{"formula": "Hf3PAs", "sg": "Cmcm", "xc": "optB88-vdW", "N(E) within ~0.2 eV of EF [states/eV per atom]": 0.477}
{"formula": "AgNi2IO6", "sg": "R3", "xc": "r2SCAN meta-GGA", "remark": "not the ground state", "net magnetic moment μ [μB per atom]": 0.40}
{"formula": "MnTe2", "sg": "Cmce", "xc": "HSE06 hybrid DFT", "calculated electronic band gap [eV]": 0.00}
{"formula": "μ-Nb6Co7", "sg": "R-3m", "xc": "HSE06 hybrid DFT", "net magnetic moment μ [μB per atom]": 0.99}
{"formula": "V5Te2", "sg": "I4/mmm", "case": "on the lattice of Ta5Te2", "xc": "OFR2", "N(E) within ~0.2 eV of EF [states/eV per atom]": 1.107}
{"formula": "V6WFe", "sg": "Amm2", "case": "+0.5% biaxial strain in the (001) plane", "xc": "r2SCAN meta-GGA", "unit-cell parameter a [angstrom]": 4.239, "lattice parameter b [angstrom]": 5.999, "cell parameter along the c axis [angstrom]": 8.266, "mass density [g cm⁻³]": 8.617, "average distance from each atom to its closest neighbor [angstrom]": 2.534, "minimum first-shell distance around V [angstrom]": 2.520}
{"formula": "VNi7", "sg": "Fm-3m", "xc": "PBEsol+DMFT", "largest long-lived d-shell local moment in the paramagnetic state [μ_B]": 0.334, "largest instantaneous d-shell magnetic moment [μ_B]": 1.927, "m*/m_band": 1.815}
{"formula": "Cu2InAlSe4", "sg": "Aem2", "xc": "AK13", "electron effective mass m* [m₀]": 0.18}